First-principles data

Crystal	Space group	Case	Functional	Remark	Result
tetragonal MnPtO<sub>4</sub>	I4<sub>1</sub>md	-	SevenNet-l3i5 (machine-learned potential)	not the ground state	lowest zone-center optical phonon frequency (negative if imaginary) 40.01 cm⁻¹
TlGa2AlAs4	I-42m	-	GFN1-xTB (tight binding)	-	lowest zone-center optical phonon frequency (negative if imaginary) 44.09 cm⁻¹
orthorhombic Ca<sub>2</sub>GeSe<sub>4</sub>	Ama2	-	PBEsol	-	lowest zone-center optical phonon frequency (negative if imaginary) 25.38 cm⁻¹; average ε<sub>∞</sub> 7.175; n<sub>∞</sub> (orientational average) 2.679
trigonal In<sub>4</sub>N<sub>2</sub>PSb	P3m1	fixed In<sub>4</sub>N<sub>2</sub>PAs cell	PET-OMat-S (machine-learned potential)	-	lowest zone-center optical phonon frequency (negative if imaginary) 18.23 cm⁻¹
W2IrPt	Pmmm	-	PET-OMat-S (machine-learned potential)	-	lowest zone-center optical phonon frequency (negative if imaginary) 102.3 cm⁻¹
As2OSeS	P1, no. 1	-	r2SCAN	-	lowest zone-center optical phonon frequency (negative if imaginary) 43.36 cm⁻¹
K4Cu4SeS3	Imm2	-2.4% biaxial strain in the (010) plane	r2SCAN	-	lowest zone-center optical phonon frequency (negative if imaginary) 60.69 cm⁻¹
orthorhombic Ga<sub>3</sub>AlP<sub>2</sub>Sb<sub>2</sub>	Cmm2	-	r2SCAN	-	lowest zone-center optical phonon frequency (negative if imaginary) 70.79 cm⁻¹
hexagonal diamond elemental tin	P6<sub>3</sub>/mmc	(0001) plane strained biaxially by -1%	PBEsol	-	lowest zone-center optical phonon frequency (negative if imaginary) 25.88 cm⁻¹
trigonal Cr<sub>2</sub>O	P-3m1	fixed V<sub>2</sub>O cell	SevenNet-l3i5 (machine-learned potential)	doubtful: it relaxed to a cell whose proportions differ from the given one's by over 8%	lowest zone-center optical phonon frequency (negative if imaginary) -159.3 cm⁻¹
stannite CZGeS	I-42m	-	MACE-MPA-0 (machine-learned potential)	-	lowest zone-center optical phonon frequency (negative if imaginary) 77.04 cm⁻¹
L21 Co<sub>2</sub>FeAl	-	-	HSE06	-	lowest zone-center optical phonon frequency (negative if imaginary) 238.7 cm⁻¹